Calculated properties

PBEsol, for the best-conducting or the mean polarisation run on C15 CaAl2 (space group Fd-3m), wavelength: 250, thickness: 10 finished: first plasmon energy Ep (best-conducting or mean polarisation) = 12.81 eV
r2SCAN run on Be4AlC3 (space group R-3m) finished: formation energy = -0.12 eV/atom
r2SCAN run on rhombohedral HLi4 (space group R-3m) finished: ρ = 0.63 g/cm3, energy relative to the most stable decomposition products = 42 meV/atom, E_coh per atom = 1.87 eV/atom, electronic density of states at the Fermi level N(EF) = 0.27 per eV per atom
DD-r²SCANH with spin-orbit coupling run on hexagonal B8Ca6La6O27 (space group P-62m) finished: calculated energy gap = 8.24 eV
r²SCAN+rVV10 run on cubic MgOs2Zr (space group Fm-3m) finished: width of the hyperbolic energy window = 0.00 eV, chroma C* = 2, lightness L* = 69, a* = -2, colour coordinate b* = -1, minimum plasma frequency over polarization directions = 5.84 eV
r2SCAN run on tetragonal CeP2Ru2 (space group I4/mmm) (remark: the magnetic order is undecided) finished: maximum local magnetic moment = 0.71 Bohr magnetons, μ_0M_s = 0.09 T, Fermi-level spin polarization magnitude = 30 %, E(lowest non-FM order) − E(FM) = 2 meV per magnetic atom
r2SCAN run on monoclinic H3V2Zr (space group C2) finished: V/N = 9.4 Å³ per atom
r2SCAN run on cubic CsF7W (space group Pa-3) (remark: without LO-TO splitting) finished: highest-frequency Γ mode without LO–TO splitting = 698 cm⁻¹
r²SCAN+rVV10, for the best-conducting or the mean polarisation run on trigonal In9Mo2S4 (space group P-3m1), wavelength: 633, thickness: 10 finished: first plasmon energy Ep (best-conducting or mean polarisation) = 9.40 eV
r2SCAN run on tetragonal B4IrV3 (space group I-4m2) finished: V/N = 9.2 Å³ per atom
r2SCAN run on orthorhombic F2Sn (space group Pbcn) finished: formation energy = -2.41 eV/atom [experiment: F2Sn (monoclinic, C2/c): formation enthalpy -649 kJ/mol, or -2.24 eV/atom]
r²SCAN+rVV10 run on trigonal Au3RbSe2 (space group P-3m1) finished: total magnetic moment per atom = 0.00 μB per atom
r²SCAN+rVV10 run on Be(N3)Cl (space group Pnma) finished: calculated minimum direct band gap = 4.69 eV
HSE06 run on MoRuGe (space group F-43m) finished: calculated minimum direct band gap = 0.82 eV
r²SCAN+rVV10 run on NiPd2Te6 (space group P-3m1) finished: formation energy = -0.30 eV/atom
linear response in PBEsol run on CsCl-type LuPd (space group Pm-3m) finished: total EPC strength = 0.29